* surface of dried amorphous SiO2, with exposed Si atoms under strain and 1.4 free OH per square nanometre, C atom (in C5H7O2; bonded to 3 H and C; C-C 1.49 Å) of reacted acetylacetone (enol) (split into C5H7O2 (on Si) and H (on O)), coverage 0.69 per nm²: HSE06 ΔSCF on r2SCAN+rVV10 geometries (remark: its lab check passed, but had no case like this; one small patch, and a learned potential made the glass; the surface is metastable, as it has a lower form; other products may be lower) C 1s binding energy (referenced to the vacuum level of the adsorbate-free surface, calibrated to one measured line) 291.16 eV